Calculated properties

Formula	Symmetry	Case	Theory	Remark	Result
TiCo2Al2	R3m	-3% uniaxial strain along [0001]	PBEsol	-	DOS near E_F (about ±0.2 eV) 0.993 states/eV per atom; near-E_F spin polarization -20.03 %; maximum spin magnetic moment on a single atom 0.652 μB; E_strain 8.197 meV per atom; uniaxial stress (+ tensile, − compressive) -6.544 GPa
Sn2Au2ScY	P3m1, #156	-	MS-PBEl	doubtful: the average over energy may be far from the value at the Fermi level itself, and can even change the other way	DOS near E_F (about ±0.2 eV) 0.211 states/eV per atom
Zn3Hf5	P4/mmm, #123	(001)-plane biaxial strain: -3%	HSE06	doubtful: the k-mesh, or the interpolation on it, may be too coarse	DOS near E_F (about ±0.2 eV) 0.423 states/eV per atom
PuBr3 (plutonium tribromide)	-	sheet	LDA	doubtful	DOS near E_F (about ±0.2 eV) 2.605 states/eV per atom; near-E_F spin polarization 100 %
PbPd7P2	I4/mmm, #139	-	rSCAN	doubtful	DOS near E_F (about ±0.2 eV) 0.405 states/eV per atom
WN (tungsten mononitride)	P63/mmc, #194	lattice parameters set to NbN values	PBEsol	-	DOS near E_F (about ±0.2 eV) 0.519 states/eV per atom
Ti2LaBaC5	P4/mmm, #123	-	vdW-DF3-opt2	-	DOS near E_F (about ±0.2 eV) 0.447 states/eV per atom
Ge2Ga2Te5	P-3m1, #164	(0001)-plane biaxial strain: +1%	r2SCAN	-	DOS near E_F (about ±0.2 eV) 0.318 states/eV per atom
monoclinic niobium ditelluride	C2/m, #12	(100)-plane biaxial strain: -1.5%	LAK	-	DOS near E_F (about ±0.2 eV) 0.395 states/eV per atom
PbTe3	P4/nmm, #129	-	SG4	-	DOS near E_F (about ±0.2 eV) 0.500 states/eV per atom
Cd2SeTe	Amm2, #38	-	LDA	-	DOS near E_F (about ±0.2 eV) 0.255 states/eV per atom; mean Fermi speed 4.896 10⁵ m/s
SnAlAu2Ba	P4/nmm, #129	external pressure of 2 GPa	TM	-	DOS near E_F (about ±0.2 eV) 0.562 states/eV per atom
Co2YP2	P4/nmm, #129	-	r2SCAN	-	DOS near E_F (about ±0.2 eV) 0.447 states/eV per atom; near-E_F spin polarization -0.06 %; maximum spin magnetic moment on a single atom 0.792 μB
NiSi	Pmmn	+2.25% shear strain between [001] and [010]	PBEsol	-	DOS near E_F (about ±0.2 eV) 0.279 states/eV per atom; mean Fermi speed 5.886 10⁵ m/s; E_strain 2.306 meV per atom; shear stress τ 2.923 GPa
ZrVW	Imma	-1.2% uniaxial strain along [001]	PBEsol	-	DOS near E_F (about ±0.2 eV) 1.155 states/eV per atom; E_strain 0.959 meV per atom; uniaxial stress (+ tensile, − compressive) -1.556 GPa
Hf3S4SeTe	P3m1, #156	-	HSE06+D3(BJ)	-	DOS near E_F (about ±0.2 eV) 0.155 states/eV per atom
CuTlO2	P63/mmc, #194	(0001)-plane biaxial strain: +3%	OFR2	doubtful: the average over energy may be far from the value at the Fermi level itself, and can even change the other way	DOS near E_F (about ±0.2 eV) 0.708 states/eV per atom
Pt3TcO6	Cmmm, #65	-	PBEsol	-	DOS near E_F (about ±0.2 eV) 0.454 states/eV per atom; modulus of rigidity (Hill average) 51.77 GPa; Young's modulus (Voigt–Reuss–Hill average) 145.2 GPa; polycrystalline Poisson's ratio ν (Hill average) 0.403; longitudinal sound velocity v_l (polycrystalline) 5.238 km s⁻¹; polycrystalline transverse sound velocity 2.114 km s⁻¹
Ta3Zr	Fm-3m, #225	lattice parameters set to TiTa3 values	PBEsol	-	DOS near E_F (about ±0.2 eV) 1.449 states/eV per atom; mean Fermi speed 5.072 10⁵ m/s; modulus of rigidity (Hill average) 57.15 GPa; Young's modulus (Voigt–Reuss–Hill average) 157.8 GPa; C11 287.2 GPa; C12 186.5 GPa
GaNi2Cr	P4/mmm, #123	-	HSE06	-	DOS near E_F (about ±0.2 eV) 0.358 states/eV per atom; near-E_F spin polarization 15.63 %; maximum spin magnetic moment on a single atom 3.459 μB
Al3Au3Zr2Sc	Amm2, #38	under biaxial strain of +2% in the (001) plane, other dimensions fixed	LDA	-	DOS near E_F (about ±0.2 eV) 0.439 states/eV per atom; E_strain 13.72 meV per atom; mean in-plane stress σ_∥ (positive = tensile) 5.845 GPa
ZrScP2	R-3m, #166	-2.4% [0001] uniaxial strain	PBEsol	-	DOS near E_F (about ±0.2 eV) 0.367 states/eV per atom; mean Fermi speed 6.296 10⁵ m/s; E_strain 4.202 meV per atom; uniaxial stress (+ tensile, − compressive) -3.081 GPa
SmKSe2	R-3m, #166	lattice parameters set to KSmTe2 values	PBEsol+SOC	-	DOS near E_F (about ±0.2 eV) 2.032 states/eV per atom; maximum spin magnetic moment on a single atom 5.208 μB; max. abs. orbital moment on a single atom 2.009 μB
cubic perovskite SrNbO3	Pm-3m	-	optB88-vdW	-	DOS near E_F (about ±0.2 eV) 0.246 states/eV per atom
MgVRh2	Fm-3m	-	PBEsol	-	DOS near E_F (about ±0.2 eV) 1.155 states/eV per atom; mean Fermi speed 2.013 10⁵ m/s; near-E_F spin polarization 41.94 %; modulus of rigidity (Hill average) 40.05 GPa; Young's modulus (Voigt–Reuss–Hill average) 112.3 GPa; C11 211.2 GPa
Mn4Co3Fe2	C2/m, #12	-	HSE06	-	DOS near E_F (about ±0.2 eV) 0.331 states/eV per atom; near-E_F spin polarization -45.80 %; maximum spin magnetic moment on a single atom 3.612 μB
Pt2Ta	Fd-3m, #227	-	HSEsol	-	DOS near E_F (about ±0.2 eV) 0.789 states/eV per atom
Al2WTi2	C2/m, #12	under biaxial strain of +2.4% in the (001) plane, other dimensions fixed	r2SCAN	-	DOS near E_F (about ±0.2 eV) 0.709 states/eV per atom; E_strain 19.63 meV per atom; mean in-plane stress σ_∥ (positive = tensile) 7.707 GPa
SnZn2Co3	P-3m1, #164	-	PBEsol	-	DOS near E_F (about ±0.2 eV) 0.470 states/eV per atom
InRhPu	P-62m, #189	-	HISS	not the ground state	DOS near E_F (about ±0.2 eV) 0.542 states/eV per atom; near-E_F spin polarization 11.07 %; maximum spin magnetic moment on a single atom 4.884 μB
Ag7Ge	Fm-3m	+1% biaxial strain in the (001) plane	SOGGA	-	DOS near E_F (about ±0.2 eV) 0.274 states/eV per atom; E_strain 0.670 meV per atom; mean in-plane stress σ_∥ (positive = tensile) 0.778 GPa
GeSnS2Te2	P-3m1	-	vdW-DF2	-	DOS near E_F (about ±0.2 eV) 0.658 states/eV per atom